Simulation summary

Crystal	Space group	Functional	Result
C9H10	P2_1/c, No. 14	r2SCAN+rVV10	average electron effective mass 2.50 m0
Ca3PtGa3Sn2	P-62m, No. 189	DFT-r2SCAN	average Bader volume of Ca 14.0 Å³; average Bader volume of Pt 28.4 Å³; average Bader volume of Ga 20.5 Å³; average Bader volume of Sn 35.3 Å³
CsKPtF6	P-31c, No. 163	r2SCAN shifted to the HSE06 gap	ordinary refractive index at 589 nm 1.48; RI at 589 nm (along c) 1.47
ScNi6Cu6	Immm, No. 71	DFT-r2SCAN	calculated VBM–CBM gap 0.00 eV
LaY2Mg2	Cmcm	DFT-r2SCAN	interstitial electron count per f.u. 0.08
SrAg6Zn2	P4/mmm, No. 123	DFT-r2SCAN	4d-projected local density of states at the Fermi level per eV per strontium atom 0.72; 4d-projected local density of states at the Fermi level per eV per silver atom 0.036; 3d-projected local density of states at the Fermi level per eV per zinc atom 0.006
tetragonal perovskite barium lead oxide	-	r2SCAN + SOC	SOC-induced valence-band spin splitting 0.00 meV; valence-band spin-splitting coefficient α 0.00 eV Å; spin splitting of the conduction band 0.00 meV; CB spin-splitting coefficient α 0.00 eV Å
Na3Tl3MnI8	R-3m, No. 166	r2SCAN+U+rVV10	main component Vzz of the EFG tensor at Na 0.167 ×10²¹ V/m²; EFG asymmetry parameter η at the Na site 0.36; magnitude of the Na quadrupole coupling constant 0.421 MHz; highest Na NQR frequency 0.215 MHz; main component Vzz of the EFG tensor at Tl -5.63 ×10²¹ V/m²; EFG asymmetry parameter η at the Tl site 0.59
Ni5RhZn4	P4/mmm	DFT-r2SCAN	net magnetic moment μ 0.19 Bohr magnetons per atom
Ba5CrN5	C2/m, No. 12	r2SCAN+rVV10	second-order elastic constant C44 6.8 GPa; second-order elastic constant C55 18.0 GPa; second-order elastic constant C66 30.6 GPa; second-order elastic constant C15 0.4 GPa; second-order elastic constant C25 -2.2 GPa; second-order elastic constant C35 5.0 GPa
Mg6AgGa2	C2/m, No. 12	DFT-r2SCAN	real part ε1 of the complex permittivity for 633 nm light -28; absorptive part ε2 of the complex permittivity for 633 nm light 24
Ba3Ag2N	C2/c, No. 15	DFT-r2SCAN	plasma energy 1.56 eV; Fermi-surface rms average of vF 2.75 ×10⁵ m/s; ρ·λ 58.9 ×10⁻¹⁶ Ω m²; lowest free-carrier plasma energy 1.29 eV; maximum Drude plasma frequency 1.85 eV; ρ0λ along the best axis 40.7 ×10⁻¹⁶ Ω m²